crystal	symmetry	functional	result
Bi2MgTiO6	P1	DFT (r2SCAN)	average QTAIM charge of Bi 1.93 e; average QTAIM charge of Mg 1.76 e; average QTAIM charge of Ti 2.27 e; average QTAIM charge of O -1.31 e
intermetallic La12Co5Ga	C2/m, #12	DFT (r2SCAN)	average QTAIM charge of La 0.74 e; average QTAIM charge of Co -1.43 e; average QTAIM charge of Ga -1.75 e
strontium gold germanide (SrAu6Ge3)	R3, #146	DFT (r2SCAN)	average QTAIM charge of Sr 1.48 e; average QTAIM charge of Au -0.48 e; average QTAIM charge of Ge 0.46 e
SrCa4S5	C2/m	DFT (r2SCAN)	average QTAIM charge of Sr 1.51 e; average QTAIM charge of Ca 1.53 e; average QTAIM charge of S -1.52 e